## alpha-quartz SiO2 (space group P3221), K interstitial adjacent to O-site C, charge 0, C1 symmetry, local vibrational mode: the 2nd highest of 2, in a phonon gap
r2SCAN results
remark: may lie within the host's longitudinal optical band
share of the mode's kinetic energy (on the defect's C): 0.67
share of the mode's kinetic energy (on a Si 1.84 Å from the defect's C, the higher in share of 2 such): 0.14
share of the mode's kinetic energy (on a Si 1.82 Å from the defect's C): 0.04
share of the mode's kinetic energy (on a Si 1.84 Å from the defect's C, the lower in share of 2 such): 0.04
angle of the motion from the c axis (for the defect's C): 49 degrees

## inward diffusive transport of H at the mixed Al–Rh termination of RhAl(110), the most weakly bound atom of an adsorbed layer of 10.6 H atoms/nm² (8 per cell), with the others left on the surface, from its most stable site on the surface to that up to 2.15 Å deep, no tunneling
BEEF-vdW + harmonic transition-state theory on rescaled rev-vdW-DF2 geometries and vibrations results
remark: not checked against measurements; rough, as the saddle is mainly a motion of other atoms
log10 of the rate constant in s⁻¹ (200 °C): 0.4
log10 of the rate constant in s⁻¹ (300 °C): 2.6
log10 of the rate constant in s⁻¹ (400 °C): 4.1

## OH-terminated disordered RuO2 layer on Ru(0001) at 3.8 OH/nm², modelling native ruthenium oxide, WF6 adsorbed, A = 1.57 nm² per cell
transition-state theory on rev-vdW-DF2//r2SCAN+rVV10 results
remark: not checked against measurements; includes a rearrangement of the surface; its electronic state is in doubt; one patch of a glass that a learned potential made
Arrhenius activation energy of molecular desorption (250 °C): 0.71 eV
log10 of the rate constant of molecular desorption in s⁻¹ (150 °C): 9.0
log10 of the rate constant of molecular desorption in s⁻¹ (250 °C): 10.6
log10 of the rate constant of molecular desorption in s⁻¹ (350 °C): 11.7
log10 of the rate constant of molecular desorption in s⁻¹ (450 °C): 12.5

## amorphous InGaZnO4 (cooled at 3 K/ps), O atom (neighbours Ga at 1.89 Å (which has 5 O), Zn at 2.05 Å (4 O), Zn at 2.10 Å (5 O), In at 2.19 Å (4 O)), defect-free, quenched sample 7
r2SCAN ΔSCF results
remark: not checked against measurements; a learned potential made the glass
core-level O 1s binding-energy shift (relative to its element's mean in the defect-free film): -0.04 eV

## ZrO2 in the polar orthorhombic Pca2_1 structure with Gd replacing 12.5% and Si replacing 6.25% of the cations, charge-balanced by vacancies on 3.12% of the O sites, stress-free, Zr26Gd4Si2O62 SQS supercell, one configuration
LDA results
remark: not checked against measurements; the polar phase is strongly distorted
lattice constant a: 5.190 Å
lattice constant b: 5.058 Å
lattice constant c: 5.077 Å

## amorphous InZnO_x (In/Zn = 2/1), Zn atom (bonded to 3 O; to 4 O without the defect; 2.56 Å from the defect) at an O vacancy (charge 0; the missing O was bonded to 2 In and 2 Zn; nearest metals In at 1.7 Å, Zn at 2.2 Å, In at 2.4 Å, Zn at 2.6 Å and Zn at 3.3 Å)
r2SCAN results
remark: not checked against measurements; a learned potential made the glass; with the core hole its sign may differ
initial-state Zn 1s binding-energy shift (relative to its element's mean in the defect-free film): 0.69 eV
initial-state Zn 1s binding-energy shift (relative to the same atom without the defect): 0.78 eV

## amorphous HfO2 with 6.7 OH per nm², reaction [C4H9O3P]H* + Hf(NMe2)4 → [C4H9O3P]Hf(NMe2)3* + HNMe2 (Hf(NMe2)4 = tetrakis(dimethylamido)hafnium) at a full inhibitor layer of butylphosphonic acid (bound by BuPO3H2 + OH* → PC4H10O3* + H2O; 3.3 per nm²), less one molecule per cell,, 1.19 nm² cell
ωB97M-V//r2SCAN+rVV10 results
remark: not checked against measurements; from a constrained structure, not a true saddle; one patch of a glass that a learned potential made; the top may be a constrained point on the way into the layer; the true top may be higher
transition-state energy (relative to the separated reactants): -0.64 eV
activation barrier (from the adsorbed state): 0.44 eV

## bare Si(100) in the p(2×2) buckled-dimer reconstruction, Si atom (in SiH3; bonded to 3 H, and to Si of the surface) of reacted SiH4 (split into SiH3 (on Si) and H (on Si)), adsorption density 0.85 nm⁻²
r2SCAN on r2SCAN+rVV10 geometries results
remark: other products may be lower
Bader charge of Si (ground state): 2.00 e
Bader charge of Si (with the core hole, counting its charge): 0.84 e
adsorbate's gain of Bader electrons with the core hole (which overstates the charge transfer): 0.93

## rock-salt MgO, vacancy-assisted diffusion of substitutional In on Mg sites, path: the lowest for long-range travel, charge -1
HSE06 results
remark: a rival form or path lies close; not checked against measurements
migration volume (positive if pressure raises the barrier): 2.8 Å³
slope of the migration barrier with tensile biaxial strain in the (001) plane (minimum over orientations): -114 meV/%
slope of the migration barrier with tensile biaxial strain in the (001) plane (maximum over orientations): -2 meV/%
slope of the migration barrier with tensile strain under uniaxial stress along [110] (minimum over orientations): -166 meV/%
slope of the migration barrier with tensile strain under uniaxial stress along [110] (maximum over orientations): 57 meV/%

## Co(CO)3(NO) on fluorinated alpha-Al2O3(0001) with 15.3 bridge-bonded F per nm², molecularly adsorbed at 0.73 per nm²
r2SCAN+rVV10 results
net Bader charge on the adsorbate: 0.02 e
vacuum level shift on adsorption: 0.06 eV

## hydrogen loss from EtCp on Rh(111) (EtCp_ad → cyclo[C(CHCH3)CHCHCHCH]_ad + H_ad)
rev-vdW-DF2 results
C-H distance in the transition state (breaking bond): 1.42 Å
magnitude of the transition state's imaginary frequency (rigid slab): 712 cm-1
net Bader charge on the adsorbate in the transition state: -0.10 e
zero-point correction to the forward barrier: -0.12 eV

## CH3C(CH3)O(ads) on Ir(111)
rev-vdW-DF2 results
remark: this method missed its lab check on binding energies
harmonic free energy of adsorption at 10 Pa (200 °C): 0.62 eV
harmonic free energy of adsorption at 10 Pa (300 °C): 0.91 eV
harmonic free energy of adsorption at 10 Pa (400 °C): 1.20 eV

## CH3N(C)CH3(ads) on W(110)
optB88-vdW//rev-vdW-DF2 results
remark: the same calculation in rev-vdW-DF2 missed its lab check
formation energy (against CH4(g), NH3(g) and H2(g)): 1.68 eV

## gas-phase dissociative electron attachment e⁻ + GaMe2(NHMe) → GaMe2⁻ + NHMe
PBE0-D3(BJ)//ωB97X-D3(BJ) results
remark: not checked against measurements
thermochemical threshold energy at 0 K: 2.64 eV

## aqueous-phase ligand substitution ([GeCl2(OH)3]⁻ + Cl⁻ + H⁺ ⇄ [GeCl3(OH)2]⁻ + H2O)
LC-ωPBE-D3(BJ)/SMD//B3LYP-D4 with no outer waters and a literature proton hydration energy results
remark: not checked against measurements, and ωB97M-V/SMD's mean absolute error on binding constants is 8.1 log units
log10 of the equilibrium constant at 25 °C: 4.9

## gaseous PO2Cl⁺, doublet, cation of: chlorodioxophosphorus
ωB97X-D3(BJ) results
shortest P-O distance (center to ligand): 1.432 Å
longest P-O distance (center to ligand): 1.547 Å
P-Cl distance: 1.891 Å
smallest Cl-P-O angle: 107 degrees
largest Cl-P-O angle: 130 degrees
O-P-O angle: 123 degrees

## wurtzite-type ZnO with cadmium substituted on 41.7% of the cation sites, stress-free, one Zn28Cd20O48 SQS, most favourable unconstrained ferroelectric reversal path identified in a cell of 48 f.u.
LDA results
remark: not checked against measurements
switching barrier: 53.5 meV per formula unit

## bare ruthenium(0001) versus amorphous SiO2, OH coverage 4.1 nm⁻², initial uptake of tricarbonyl(1,3-cyclohexadiene)ruthenium after the inhibitor butanal (100 Pa; a full layer wherever it stays), precursor pressure of 10 Pa
transition-state theory on optB88-vdW//r2SCAN+rVV10 (no better than guessing on published processes) results
remark: r2SCAN+rVV10 missed its lab check on sticking probabilities; first steps on ideal surfaces, not a film's selectivity; one patch of a glass that a learned potential made; the limits are for a further step that takes 1 s or no time; the slab has a lower form; this approach missed its lab check on selectivity; uptake on Ru(0001) may be too high; uptake on SiO2 may be too low
lower limit of log10 of the uptake rate on Ru(0001) over that on SiO2 (150 °C): -10.1
lower limit of log10 of the uptake rate on Ru(0001) over that on SiO2 (250 °C): -8.6
lower limit of log10 of the uptake rate on Ru(0001) over that on SiO2 (350 °C): -7.6
upper limit of log10 of the uptake rate on Ru(0001) over that on SiO2 (150 °C): -1.6
upper limit of log10 of the uptake rate on Ru(0001) over that on SiO2 (250 °C): -0.2
upper limit of log10 of the uptake rate on Ru(0001) over that on SiO2 (350 °C): -0.7

## Nb solute atom at the Σ9 (114) symmetric tilt grain boundary about the [1-10] axis in body-centred cubic Mo, on the most open Mo site of the GB, 1 solute/0.84 nm²
r2SCAN results
remark: this method missed its lab check
segregation energy from a substitutional site in bulk Mo (negative if bound): -0.55 eV

## a-Si3N4 slab terminated by NH2 (4.3 nm⁻²) and NH (4.3 nm⁻²), reaction toluidine → C7H8N* + H* (by N-H scission, opening one of the surface's Si-N bonds; toluidine = p-toluidine), A = 1.16 nm² per cell
r2SCAN+rVV10 results
remark: one patch of a glass that a learned potential made; the slab has a lower form
Bader charge of the reacting Si atom at the transition state: 3.12 e
Bader charge of the reacting H atom at the transition state: 0.46 e

## w-ZnO with 12.5% Al and 6.25% compensating vacancies on the cation sublattice, stress-free, Zn39Al6O48 SQS supercell, one configuration
LDA results
remark: not checked against measurements
lattice constant a: 3.171 Å
lattice constant c: 5.100 Å

## gas-phase reaction AlH2(CH3) → AlH + CH4
optB88-vdW//PBE0-D3(BJ) results
remark: not checked against measurements
reaction enthalpy at 298 K: 105.4 kJ/mol

## the gas-phase abstraction Ru(C2H5)Cp(CO)2 + OH → Ru(C2H4)Cp(CO)2 + H2O
ωB97X-D3(BJ) results
C-H distance (reacting bond in the first reactant): 1.10 Å
C-H Mayer bond order (reacting bond in the first reactant): 0.97
Hirshfeld charge on the Ru in the first reactant: 0.33 e
Hirshfeld charge on the C at the reaction site in the first reactant: -0.14 e

## HN(CH3)2(ads) on Ru(0001)
rev-vdW-DF2 results
remark: this method missed its lab check on binding energies
harmonic free energy of adsorption at 10 Pa (200 °C): -0.12 eV
harmonic free energy of adsorption at 10 Pa (300 °C): 0.13 eV
harmonic free energy of adsorption at 10 Pa (400 °C): 0.38 eV